First-principles data

* Sn₂InSe₂Br (space group P2₁/m): DFT-HSE06 calculated energy band gap 0.72 eV